Lu2Ge2Se5 [P-3m1] | r2SCAN+D4 | average volume per atom: 25.1 A^3/atom
trigonal Ga2AlP3 [P3m1, trigonal], (11-20) slab | r²SCAN | ionization potential: 5.70 eV